First-principles data

DFT (LDA) gives Sc-doped m-ZrO$_{2}$ (P21/c), 6.25 cat% Sc, with 1.56% compensating O vacancies (epitaxially strained to the (001) plane of the polar phase at 0% biaxial strain, in its own lowest-energy orientation, single Zr$_{30}$Sc$_{2}$O$_{63}$ SQS) (remark: not checked against measurements) a ⟨ε^S⟩, static relative permittivity of 19.0, a clamped out-of-plane static dielectric constant with the long axis normal to the film and the 2-fold axis in-plane of 16.1, a one third of the trace of the optical dielectric tensor of 5.26, a smallest principal value of ε$_{r}$^S (static) of 15.9, an intermediate principal static dielectric constant (strain-clamped) of 20.2 and a highest principal component of the static clamped-strain permittivity of 21.0. HSE06 on r2SCAN geometries gives the recoil ejection of OH from the surface of rearranged form of amorphous SiO2 with OH (OH launched as a whole along the outward normal, its O having 1 bond to surface Si and lying 0.31 Å below the outermost atom, 1.45 nm² surface cell, T = 0 K) (remark: not checked against measurements; a learned potential made the glass) a single-point removal energy of neutral OH with no geometry optimization of 6.01 eV. r2SCAN+rVV10 predicts that a surface W atom (bonded to 10 W, and to S of the adsorbate; level with the adsorbate-free surface's top heavy atom) beside intact adsorbed thiophene on pristine W(110) (adsorbed at a surface density of 0.88 × 10¹⁴ per cm²) (remark: at best metastable, as a reacted form is lower) has a d$_{min}$(W–W) of 2.69 Å, a longest W–W bond length of 3.19 Å and a r(W_surf–S_ads) of 2.47 Å. PBEsol on r2SCAN+rVV10 geometries predicts that the 180° domain wall parallel to (10-10) in Al$_{0.870}$Sc$_{0.130}$N (wurtzite, P6_3mc) (IDB*-type inversion domain wall (zigzag), one random occupation of a 216-site cell) (remark: not checked against measurements) has a domain wall energy of 200 mJ/m² and an average Peierls-type barrier for one-step motion of a flat domain wall of 456 mJ/m². DFT (r2SCAN) predicts that HfO$_{2}$ (Pbcn, SG 60) with beryllium at 6.25% of cation sites, charge neutrality being kept by oxygen vacancies at 3.12% of oxygen sites (cell and ions relaxed to zero stress, single Hf$_{30}$Be$_{2}$O$_{62}$ SQS cell) (remark: not checked against measurements) has a shortest pseudocubic lattice parameter of 4.967 Å, an intermediate pseudocubic lattice parameter of 5.181 Å and a longest pseudocubic lattice parameter of 5.646 Å. HSE06 + Boltzmann transport with a constant relaxation time gives intermetallic Li$_{2}$PdGa (No. 216) (r2SCAN-relaxed structure) (remark: the same calculation in r2SCAN missed its lab check on Hall coefficients for a constant mean free path; the mean Hall coefficient's sign depends on the scattering that is assumed) a weak-field ordinary Hall coefficient at 295 K of 0.508 ×10⁻¹⁰ m³/C. hybrid DFT (HSE06) gives interstitial H atom in the vicinity of the a-SiO$_{2}$/a-InGaZnO$_{4}$ interface (amorphous SiO$_{2}$ layer, 0.3 Å away from interface 2, bonded to 1 oxygen when the charge is +1, and to 1 indium and 1 zinc when it is -1) (remark: one site in one model; the H stays a proton, with its electrons on the stack's own atoms; a charge may be bound only by the small cell; this method missed its lab check) a 115In isotropic hyperfine interaction at the main spin-bearing atom, charge state 0 of 6863.7 MHz. CCSD(T)//ωB97X-D3(BJ) predicts that the GaF + Br⁺ + 2e⁻ channel in the electron ionization of gas-phase GaFBr (remark: not checked against measurements) has a thermodynamic threshold energy at 0 K of 12.93 eV. ωB97M-V//ωB97X-D3(BJ) gives the Br-loss channel forming SiF⁻ in DEA to gaseous SiFBr (remark: not checked against measurements) a thermodynamic threshold energy at 0 K of 3.19 eV. DFT (r2SCAN) predicts that the intrinsic stacking fault on (111) in AlAs (F-43m) (under 2% compressive biaxial strain in the plane) (remark: not checked against measurements) has a fault energy per unit area of 17.1 mJ/m². DFT (r2SCAN) gives a Zn atom (bonded to 4 O at 1.94 to 2.01 Å) in amorphous Ga-Zn oxide (Ga:Zn = 2:1) (defect-free, quenched sample 2) (remark: such values missed their lab check; a learned potential made the glass) a C_Q (e²qQ/h) of ⁶⁷Zn of 18.3 MHz and an electric field gradient asymmetry parameter of 0.46. PBE0-D3(BJ)//ωB97X-D3(BJ) predicts that the gas-phase ion-pair formation e⁻ + GeCl → Ge⁺ + Cl⁻ + e⁻ (remark: not checked against measurements) has a thermodynamic threshold energy at 0 K of 8.40 eV.